r²SCAN run on Ir1 Ni1 Sr1 (space group Imma, No. 74) finished: net moment = 0.11 μB per atom
r²SCAN run on AgAl4BS8 (space group F-43m) finished: net moment = 0.00 μB per atom
r²SCAN run on LiSc2NiSi2 (space group P-62m) (remark: the magnetic order is undecided) finished: net moment = 0.07 μB per atom
r²SCAN run on anhydrous cadmium sulfate (CdSO4) (space group I-42m, No. 121) finished: net moment = 0.00 μB per atom
r²SCAN run on Al1 Fe4 Si2 V1 (space group P4/mmm, No. 123) finished: net moment = 0.00 μB per atom
r²SCAN run on Ba1 O6 Pt2 Sr1 (space group P3m1, No. 156) finished: net moment = 0.00 μB per atom
PBE run on Cs1 Mn1 Te2 (space group C2/c, No. 15) finished: net moment = 0.00 μB per atom
r²SCAN run on Ge4 Ir4 U3 (space group Immm, No. 71) (remark: the magnetic order is undecided) finished: net moment = 0.00 μB per atom
r2SCAN+rVV10 run on Br5 Cl3 Fr4 Pd2 (space group Pmm2, No. 25) finished: net moment = 0.00 μB per atom
PBE run on dirubidium tungstate (Rb2WO4) (space group Fd-3m, No. 227) finished: net moment = 0.00 μB per atom
r²SCAN run on As3 Co3 Mn2 V1 (space group C222_1, No. 20) finished: net moment = 0.78 μB per atom
HSE06+D3 run on Au1 Br1 Hg1 S1 (space group Pmma, No. 51) finished: net moment = 0.00 μB per atom
r2SCAN+rVV10 run on Au2 Cl2 I2 Pt1 (space group P-1, No. 2) finished: net moment = 0.00 μB per atom
r²SCAN run on Fr1 I1 O4 (space group I4_1/a, No. 88) finished: net moment = 0.00 μB per atom
r²SCAN run on HfNb4BC4 (space group R-3m) finished: net moment = 0.00 μB per atom
r²SCAN run on Ta3W5MoAs (space group P4/nmm) finished: net moment = 0.00 μB per atom
r²SCAN run on H1 K3 O8 S2 (space group C2/c, No. 15) finished: net moment = 0.00 μB per atom
r2SCAN+rVV10 run on Bi2Cu2O5Br (space group P4/mmm) finished: net moment = 0.00 μB per atom
r²SCAN run on Cu1 In1 Tm2 (space group Fm-3m, No. 225) (remark: 4f moments left out) finished: net moment = 0.00 μB per atom
rev-vdW-DF2 run on As4 Br1 Na1 O6 (space group P6mm, No. 183) finished: net moment = 0.00 μB per atom
r²SCAN run on Na3 Pb5 (space group I4_122, No. 98) finished: net moment = 0.00 μB per atom
r2SCAN+rVV10 run on C3 Li2 Mg3 N12 (space group C2/m, No. 12) finished: net moment = 0.00 μB per atom
r²SCAN run on Hf1 P2 Sr1 (space group R-3m, No. 166) finished: net moment = 0.00 μB per atom
LDA run on La1 Ni2 Zn2 (space group I4/mmm, No. 139) finished: net moment = 0.00 μB per atom
PBE run on B1 Sb1 Sc3 (space group Pm-3m, No. 221) finished: net moment = 0.00 μB per atom
optB86b-vdW run on Br1 H1 Si6 (space group R3m, No. 160) finished: net moment = 0.00 μB per atom
r2SCAN+rVV10 run on K2NiBr2Cl2 (space group I4/mmm) finished: net moment = 0.00 μB per atom
r2SCAN+rVV10 run on Bi2 O5 Se1 (space group Cc, No. 9) finished: net moment = 0.00 μB per atom
r2SCAN+U+rVV10 run on Cl6 Mn1 Nb1 (space group P2/m, No. 10) finished: net moment = 0.00 μB per atom
r2SCAN+rVV10 run on Pt1 Sb1 Te1 (space group P2_13, No. 198) finished: net moment = 0.00 μB per atom
r²SCAN run on Mg2P2O7·3H2O (space group P1, No. 1) finished: net moment = 0.00 μB per atom
PBE run on cubic rhenium(VI) oxide finished: net moment = 0.00 μB per atom